DFT results

With LAK ΔSCF on r²SCAN geometries, we obtain for a Zn atom (neighbours O at 1.88, 1.91, 2.01 and 2.31 Å; nearest metal Ga at 2.89 Å; 2.7 Å from the defect) at interstitial H (charge +1; as a hydroxyl; nearest metals Ga at 2.4 Å, Ga at 2.4 Å, Ga at 2.6 Å, Zn at 2.7 Å and Zn at 3.1 Å) in non-crystalline Ga-Zn oxide of metal composition Ga:Zn = 5:1 (remark: not checked against measurements; a learned potential made the glass; without the cell's charged background, about 0.2 eV higher per unit of positive charge) a Zn 2p core-level binding energy shift relative to the Zn average in the defect-free film of 0.65 eV.

Calculations on a Zn atom (with a share of the trapped electrons; neighbours O at 1.96, 1.99 and 2.08 Å; nearest metal In at 2.82 Å; 4.08 Å from the defect) at interstitial H (charge -1; as a hydroxyl; nearest metals Zn at 2.5 Å, In at 2.5 Å, Zn at 2.5 Å, In at 2.9 Å and Zn at 3.1 Å) in non-crystalline In-Zn oxide of metal composition In:Zn = 2:1 with r²SCAN ΔSCF (remark: not checked against measurements; a learned potential made the glass; it may ionize in a larger cell; metals trap two of the electrons, and in HSE06 such forms are almost never as stable as charge +1; without the cell's charged background, about 0.2 eV higher per unit of positive charge) yield a Zn 2p core-level binding energy shift relative to the Zn average in the defect-free film of -0.09 eV.

Calculations on a Zn atom (neighbours O at 1.87, 1.88 and 1.93 Å; nearest metal Zn at 2.88 Å; 2.32 Å from the defect) at an O vacancy (charge +2; the missing O was bonded to 4 Zn; nearest metals Zn at 2.0 Å, Zn at 2.1 Å, Zn at 2.3 Å, Zn at 2.5 Å and Zn at 3.5 Å) in non-crystalline In-Zn oxide of metal composition In:Zn = 1:2 with r²SCAN ΔSCF (remark: not checked against measurements; a learned potential made the glass; includes a lasting rearrangement of the glass; without the cell's charged background, about 0.2 eV higher per unit of positive charge) yield a Zn 2p core-level binding energy shift relative to the Zn average in the defect-free film of 0.86 eV.

Calculations on a Zn atom (neighbours O at 1.90, 1.91, 2.04, 2.19 and 2.43 Å; nearest metal Zn at 2.58 Å; 2.49 Å from the defect) at interstitial H (charge +1; as a hydroxyl; nearest metals Zn at 2.4 Å, Zn at 2.5 Å, In at 2.5 Å, Ga at 2.7 Å and In at 2.7 Å) in amorphous In-Ga-Zn oxide (In:Ga:Zn = 2:1:3) with HSE06 ΔSCF on r²SCAN geometries (remark: not checked against measurements; a learned potential made the glass; includes a lasting rearrangement of the glass; without the cell's charged background, about 0.2 eV higher per unit of positive charge) yield a Zn 2p core-level binding energy shift relative to the Zn average in the defect-free film of -0.02 eV.

With PBEsol ΔSCF on HSE06 geometries, we obtain for a Zn atom (bonded to 4 O at 1.88 to 2.22 Å; 2.3 Å from the defect's centre; 1.5 Å into the amorphous InGa3Zn2O8 from the interface) at interstitial H (charge +1; 0.9 Å into the amorphous InGa3Zn2O8 from the interface) in a stack of amorphous InGa3Zn2O8 with an amorphous Al2O3 overlayer (remark: atoms' shifts narrowly missed their lab check; one small model of the interface) a ΔEB(Zn 2p) referenced to the average line position inside the a-InGa3Zn2O8 layer without the defect of 0.95 eV, a zinc 2p chemical shift excluding final-state screening, referred to the average photoemission line inside the amorphous InGa3Zn2O8 film without the defect of 0.82 eV and a Zn 2p binding energy shift arising from final-state effects, relative to the average line inside the amorphous InGa3Zn2O8 in the absence of the defect of 0.13 eV.

With r²SCAN ΔSCF, we obtain for a Zn atom (neighbours O at 1.89, 1.97 and 2.06 Å; H at 1.60 Å; nearest metal Zn at 2.80 Å; 1.6 Å from the defect) at interstitial H (charge -1; as H on metal; nearest metals Zn at 1.6 Å, In at 2.0 Å, Zn at 2.4 Å, Zn at 2.7 Å and Zn at 3.1 Å) in non-crystalline In-Zn oxide of metal composition In:Zn = 1:1 (remark: not checked against measurements; a learned potential made the glass; usually not the lowest form at this charge; includes a lasting rearrangement of the glass; without the cell's charged background, about 0.2 eV higher per unit of positive charge) a Zn 2p core-level binding energy shift relative to the Zn average in the defect-free film of -0.13 eV.

Calculations on a Zn atom (neighbours O at 1.90, 1.99 and 2.10 Å; H at 1.61 Å; nearest metal Zn at 2.63 Å; 1.61 Å from the defect) at an O vacancy holding one H (charge +1; as H on metal; the missing O was bonded to 1 In and 3 Zn; nearest metals Zn at 2.1 Å, Zn at 2.2 Å, Zn at 2.4 Å, In at 2.4 Å and Zn at 3.1 Å) in non-crystalline In-Zn oxide of metal composition In:Zn = 1:5 with HSE06 ΔSCF on r²SCAN geometries (remark: not checked against measurements; a learned potential made the glass; without the cell's charged background, about 0.2 eV higher per unit of positive charge) yield a Zn 2p core-level binding energy shift relative to the Zn average in the defect-free film of 0.30 eV.

Calculations on a Zn atom (bonded to 3 O at 1.93 to 2.10 Å and 1 N at 2.04 Å; bonded to the added N; 5.4 Å into the amorphous InGaZn4O7 from the interface) at N on O's site with added H (charge 0; 6.8 Å into the amorphous InGaZn4O7 from the interface) in a stack of amorphous Al2O3 on amorphous InGaZn4O7 with r²SCAN ΔSCF on HSE06 geometries (remark: atoms' shifts narrowly missed their lab check; one small model of the interface; includes a wider rearrangement of the stack) yield a ΔEB(Zn 2p) referenced to the average line position inside the a-InGaZn4O7 layer without the defect of 0.19 eV.

With HSE06 ΔSCF on r²SCAN geometries, we obtain for a Zn atom (with a share of the trapped electrons; neighbours O at 1.97, 2.09 and 2.10 Å; nearest metal Zn at 2.43 Å; 1.48 Å from the defect) at an O vacancy with one H 2.6 Å away (charge -1; as H on metal; the missing O was bonded to 4 Zn; the metals nearest to the vacant site are Zn at 1.5 Å, Zn at 1.6 Å, Zn at 1.8 Å, Zn at 2.1 Å and Zn at 3.5 Å) in amorphous Ga-Zn oxide (Ga:Zn = 1:2) (remark: not checked against measurements; a learned potential made the glass; metals trap two of the electrons, and in HSE06 such forms are almost never as stable as charge +1; without the cell's charged background, about 0.2 eV higher per unit of positive charge) a Zn 2p core-level binding energy shift relative to the Zn average in the defect-free film of 0.01 eV.

With LAK ΔSCF on r²SCAN geometries, we obtain for a Zn atom (with a share of the trapped electrons; neighbours O at 1.88, 2.09 and 2.23 Å; nearest metal Ga at 2.34 Å; 1.87 Å from the defect) at an O vacancy (charge 0; the missing O was bonded to 2 Ga and 1 Zn; nearest metals Ga at 1.4 Å, Zn at 1.9 Å, Ga at 2.0 Å, Ga at 3.3 Å and Ga at 3.4 Å) in non-crystalline Ga-Zn oxide of metal composition Ga:Zn = 1:1 (remark: not checked against measurements; a learned potential made the glass) a Zn 2p core-level binding energy shift relative to the Zn average in the defect-free film of -0.42 eV.

Calculations on a Zn atom (neighbours O at 1.95, 1.95 and 2.03 Å; H at 1.66 Å; nearest metal Ga at 2.90 Å; 1.66 Å from the defect) at an O vacancy holding two H (charge 0; as two H on metals; the missing O was bonded to 1 In and 2 Zn; nearest metals Zn at 2.0 Å, In at 2.0 Å, Zn at 2.3 Å, In at 3.2 Å and Ga at 3.5 Å) in amorphous phase of In-Ga-Zn-O with 3:1:2 cation stoichiometry with HSE06 ΔSCF on r²SCAN geometries (remark: not checked against measurements; a learned potential made the glass) yield a Zn 2p core-level binding energy shift relative to the Zn average in the defect-free film of 0.49 eV.

Calculations on a Zn atom (neighbours O at 1.98, 2.05 and 2.16 Å; H at 1.67 Å; nearest metal Zn at 2.85 Å; 1.67 Å from the defect) at interstitial H (charge -1; as H on metal; nearest metals Zn at 1.7 Å, Zn at 1.7 Å, Zn at 2.2 Å, Zn at 2.8 Å and Zn at 3.4 Å) in non-crystalline Ga-Zn oxide of metal composition Ga:Zn = 1:5 with HSE06 ΔSCF on r²SCAN geometries (remark: not checked against measurements; a learned potential made the glass; usually not the lowest form at this charge; without the cell's charged background, about 0.2 eV higher per unit of positive charge) yield a Zn 2p core-level binding energy shift relative to the Zn average in the defect-free film of 0.15 eV.

Calculations on a Zn atom (neighbours O at 1.94, 1.94, 2.00 and 2.11 Å; nearest metal In at 2.97 Å) in amorphous phase of In-Ga-Zn-O with 4:1:1 cation stoichiometry (pristine structure from quench run 6) with r²SCAN ΔSCF (remark: not checked against measurements; a learned potential made the glass) yield a Zn 2p core-level binding energy shift relative to the Zn average in the defect-free film of 0.16 eV.

Calculations on the nearest metal to an H on metal at an O vacancy holding two H (charge +2) in amorphous phase of In-Ga-Zn-O with 1:1:2 cation stoichiometry with r²SCAN ΔSCF (remark: not checked against measurements; a learned potential made the glass; without the cell's charged background, about 0.2 eV higher per unit of positive charge; some sites include a lasting rearrangement of the glass) yield a mean shift in Zn 2p core-electron binding energy (ΔCEBE) across 6 sites where the atom is zinc, measured from that element's average in the defect-free film of 0.41 eV, a ΔEB(Zn 2p) relative to the Zn average in the defect-free film (minimum of 6 Zn sites) of 0.01 eV and a XPS binding-energy shift of Zn 2p from the zinc average in the defect-free film (highest value among 6 sites where the probed atom is Zn) of 0.59 eV.

Calculations on a Zn atom (with a share of the trapped electrons; neighbours O at 1.92 and 2.06 Å; nearest metal Zn at 2.42 Å; 1.62 Å from the defect) at an O vacancy (charge 0; the missing O was bonded to 2 Ga and 2 Zn; nearest metals Zn at 1.6 Å, Zn at 1.6 Å, Ga at 1.9 Å, Ga at 2.5 Å and Ga at 3.5 Å) in amorphous Ga-Zn oxide (Ga:Zn = 2:1) with HSE06 ΔSCF on r²SCAN geometries (remark: not checked against measurements; a learned potential made the glass) yield a Zn 2p core-level binding energy shift relative to the Zn average in the defect-free film of 0.74 eV.

With LAK ΔSCF on r²SCAN geometries, we obtain for a Zn atom (neighbours O at 1.96, 2.03, 2.09 and 2.17 Å; nearest metal Ga at 2.93 Å) in amorphous phase of In-Ga-Zn-O with 1:2:1 cation stoichiometry (pristine structure from quench run 5) (remark: not checked against measurements; a learned potential made the glass) a Zn 2p core-level binding energy shift relative to the Zn average in the defect-free film of 0.63 eV.

Calculations on a Zn atom (bonded to 4 O at 1.96 to 2.07 Å; 2.4 Å from the defect's centre; 6.9 Å into the amorphous InGaZnO4 from the interface) at an O vacancy with added F (charge +1; 6.0 Å into the amorphous InGaZnO4 from the interface) in a stack of amorphous Al2O3 on amorphous InGaZnO4 with HSE06 ΔSCF (remark: atoms' shifts narrowly missed their lab check; one small model of the interface; includes a wider rearrangement of the stack) yield a Zn 2p BE shift vs. the same atom without the defect of 0.24 eV.

With HSE06 ΔSCF on r²SCAN geometries, we obtain for a Zn atom (with a share of the trapped electrons; neighbours O at 1.93, 2.02 and 2.12 Å; nearest metal Zn at 2.51 Å; 2.54 Å from the defect) at interstitial H (charge -1; as a hydroxyl; nearest metals Zn at 2.5 Å, Ga at 2.5 Å, Zn at 2.5 Å, Ga at 2.7 Å and Zn at 3.0 Å) in amorphous phase of In-Ga-Zn-O with 1:3:6 cation stoichiometry (remark: not checked against measurements; a learned potential made the glass; metals trap two of the electrons, and in HSE06 such forms are almost never as stable as charge +1; includes a lasting rearrangement of the glass; without the cell's charged background, about 0.2 eV higher per unit of positive charge) a Zn 2p core-level binding energy shift relative to the Zn average in the defect-free film of -0.04 eV.

Calculations on a hydrogen interstitial defect in zinc-blende SZn [F-43m] (charge +1, atom: Zn with 3 S at 2.25 Å, 2.1 Å from the defect) with HSE06 ΔSCF on r²SCAN geometries (remark: such values missed their lab check, which had only other elements) yield a Zn 2p BE shift vs. pristine crystal of 1.15 eV.

With HSE06 ΔSCF, we obtain for a Zn atom (bonded to 4 O at 1.89 to 1.98 Å; 3.9 Å from the defect's centre; 0.3 Å into the amorphous In3GaZn2O8 from the interface) at interstitial O (charge 0; 0.4 Å into the amorphous In3GaZn2O8 from the interface) in a stack of amorphous HfO2 on amorphous In3GaZn2O8 (remark: atoms' shifts narrowly missed their lab check; one small model of the interface) a Zn 2p BE shift vs. the same atom without the defect of -0.07 eV.

With r²SCAN ΔSCF, we obtain for a Zn atom (with a share of the trapped electrons; neighbours O at 1.98, 2.00 and 2.12 Å; nearest metal Ga at 2.47 Å; 1.71 Å from the defect) at an O vacancy (charge 0; the missing O was bonded to 1 In, 2 Ga and 1 Zn; nearest metals Ga at 1.5 Å, Zn at 1.7 Å, Ga at 2.3 Å, In at 2.3 Å and Ga at 3.5 Å) in amorphous In-Ga-Zn oxide (In:Ga:Zn = 1:4:1) (remark: not checked against measurements; a learned potential made the glass) a Zn 2p core-level binding energy shift relative to the Zn average in the defect-free film of -0.35 eV.

Calculations on the metal atom (of those within 4 Å) whose 1s level changes most at an O vacancy (charge +2) in reduced-density amorphous InGaZnO4 (ρ = 5.24 g cm⁻³) with r²SCAN ΔSCF (remark: not checked against measurements; a learned potential made the glass; without the cell's charged background, about 0.2 eV higher per unit of positive charge; some sites aren't minima in HSE06; most sites include a lasting rearrangement of the glass) yield a mean shift in Zn 2p core-electron binding energy (ΔCEBE) across 21 sites where the atom is zinc, measured from that element's average in the defect-free film of 0.60 eV, a ΔEB(Zn 2p) relative to the Zn average in the defect-free film (minimum of 21 Zn sites) of -0.73 eV, a XPS binding-energy shift of Zn 2p from the zinc average in the defect-free film (highest value among 21 sites where the probed atom is Zn) of 1.28 eV and a Zn 2p BE shift vs. the defect-free film's Zn mean (average of the 12 sites with 3 O as bonded neighbors) of 0.80 eV.

With r²SCAN ΔSCF, we obtain for a substitutional zinc impurity at the aluminum site complexed with a substitutional oxygen impurity at the nitrogen site in AlN (charge 0, atom: Zn with 3 N at 1.96 to 1.98 Å and 1 O at 2.25 Å, part of the defect) (remark: such values missed their lab check, which had only other elements) a Zn 2p binding energy minus that of zinc substituting for aluminum in charge state -1 of 1.13 eV, an initial-state contribution to the Zn 2p core-level shift relative to substitutional Zn on the Al site in charge state -1 of 1.05 eV and a final-state relaxation contribution to the Zn 2p BE shift (reference: Zn on the Al sublattice at charge -1) of 0.08 eV.

With HSE06 ΔSCF on r²SCAN geometries, we obtain for a Zn atom (neighbours O at 1.96, 2.05 and 2.08 Å; H at 1.75 Å; nearest metal Zn at 2.86 Å; 1.75 Å from the defect) at an O vacancy holding two H (charge 0; as two H on metals; the missing O was bonded to 3 In and 1 Zn; nearest metals In at 1.7 Å, Zn at 2.3 Å, In at 2.4 Å, In at 2.7 Å and In at 3.6 Å) in amorphous In-Zn oxide (In:Zn = 1:3) (remark: not checked against measurements; a learned potential made the glass) a Zn 2p core-level binding energy shift relative to the Zn average in the defect-free film of 0.21 eV.